hydroxylated monoclinic ZrO2(001), with 7.5 bridging OH per nm², N atom (in C8H24N4Ta; bonded to 2 C and Ta, and to Zr of the surface; one of 2 alike) of the adsorbed product of the step O-H* + Ta(NMe2)5 → O-Ta(NMe2)4* + HNMe2, coverage 0.93 per nm²
functional: r2SCAN+rVV10
remark: the product may have lower forms
shortest bond length N-C: 1.46 Å
longest bond length N-C: 1.47 Å
bond length N-Ta: 2.15 Å
bond length N-Zr (to the surface): 2.66 Å
height above the adsorbate-free surface's top heavy atom: 1.1 Å